Computed values

transition-state theory on RPBE//r²SCAN+rVV10 gives the etch step (*O)2SiF2 + HF(g) + HF(g) → (*O)SiF3 + *OH + HF(g) (HF breaking the Si-O back bond, with a second HF as the proton's relay; once the site has reacted with 1 HF) on amorphous SiO₂ surface with an OH density of 4.1 nm⁻² (at a site where one Si atom starts bonded to F at 1.57, F at 1.58, O at 1.59, O at 1.61 Å, 1.45 nm² cell) (remark: r2SCAN+rVV10 missed its lab check on barriers; one patch of a glass that a learned potential made; one site of one small amorphous model; the surface is metastable, as it has a lower form) a log10 k (k in s⁻¹) at 25 °C, starting from the adsorbed state of -12.0, a log10 k (k in s⁻¹) at 250 °C, starting from the adsorbed state of -2.1 and a log10 k (k in s⁻¹) at 600 °C, starting from the adsorbed state of 3.1.